Calculated properties

compound & symmetry & functional & result \\
\hline
NaCmNb$_{4}$O$_{12}$ & I4/mmm, no. 139 & r²SCAN & m$_{h}$* (ab plane) 2.6 m_e; c-axis hole effective mass 2.7 m_e \\
C3H6N10O2 & Pc & HSE & calculated lowest direct bandgap 3.34 eV; calculated SOC-corrected band gap 3.34 eV \\
As$_{4}$Ba$_{4}$Hf & P4$_{2}$/nmc, no. 137 & r2SCAN + spin-orbit coupling & spin splitting ΔE$_{VB}$ 0.00 meV; spin-splitting parameter α of the valence band 0.00 eV Å; conduction band spin-splitting energy 0.00 meV; conduction-band spin-splitting constant α 0.00 eV Å \\
NiIrGaAl & P4mm & r²SCAN & mean atomic volume 12.8 Å3/atom \\